{"compound": "OH-functionalized amorphous InGaZnO4 (6.9 groups/nm²)", "system": "reaction O-H* + SnMe4 → O-SnMe3* + CH4 (first ligand exchange), 1.16 nm² cell", "method": "rev-vdW-DF2//r²SCAN+rVV10", "remark": "r2SCAN+rVV10 missed its lab check on barriers; one patch of a glass that a learned potential made", "activation energy from the adsorbed state [eV]": 1.05, "E(TS) − E(separated reactants) [eV]": 0.46, "E_a,rev (from adsorbed products) [eV]": 1.70, "overall ΔE‡ including the desorption step (greatest rise from any state to any that follows it) [eV]": 1.05}
{"compound": "methylated amorphous SiO2 (a model of SiOCH), with 2.8 Si-CH3 and 1.4 OH per nm²", "system": "reaction O-[C3H9Si]* + Ta(NtBu)(NMe2)3 → O-Ta(NtBu)(NMe2)2* + [C3H9Si]NMe2 (Ta(NtBu)(NMe2)3 = (tert-butylimido)tris(dimethylamido)tantalum) at a full inhibitor layer of (dimethylamino)trimethylsilane (bound by SiMe3(NMe2) + H* → SiC3H9* + C2H7N; 0.7 per nm²), 1.45 nm² cell", "method": "optB88-vdW//r²SCAN+rVV10", "remark": "not checked against measurements; from a constrained structure, not a true saddle; one patch of a glass that a learned potential made; the slab may have a lower form", "transition-state energy referenced to the reactants at infinite separation [eV]": 0.68, "activation barrier from the adsorbed state [eV]": 1.96}
{"compound": "hydroxylated monoclinic HfO2 (-111) facet with 2.3 terminal OH and 2.3 μ-OH groups per nm²", "system": "N atom (in C6H15HfN2; bonded to 2 C and Hf, and to Hf of the surface; N-C 1.46 to 1.49 Å, N-Hf 2.15 Å, N-surface Hf 2.27 Å) of the adsorbed product of the step O-Hf(NEtMe)3* → O-Hf(NEtMe)(NMeCHMe)* + HNEtMe (earlier: Hf(NEtMe)4 binds at O-H and loses NEtMe as HNEtMe), coverage 0.76 per nm²", "method": "PBEsol ΔSCF on r²SCAN+rVV10 geometries", "remark": "its lab check passed, but had no case like this; the product may have lower forms", "N 1s core ionization energy (relative to the vacuum level of the surface with no adsorbate, calibrated using one experimental peak) [eV]": 402.90}
{"compound": "Ru", "space_group": "P63/mmc", "system": "(30-34) surface, unreconstructed, terrace ending in a close pair of planes, vicinal to (10-11), second lowest-energy edge termination in PBEsol, whose least coordinated atom is Ru with 7 neighbours", "method": "RPBE on rescaled PBEsol geometries", "remark": "not checked against measurements", "surface energy γ [J m⁻²]": 2.79}
{"compound": "Pt(MeCp)Me3 adsorbed on bare Ge(100), with buckled dimers (p(2×2))", "system": "coverage 0.78 per nm², intact", "method": "HSE06-D3//r²SCAN+rVV10", "remark": "the same calculation in r2SCAN+rVV10 missed its lab check; partly dissociated, with a bond stretched by over 18%; at best metastable, as a reacted form is lower in r2SCAN+rVV10", "adsorption energy, defined as E(adsorbate/surface) − E(surface) − E(free adsorbate) [eV]": -1.78}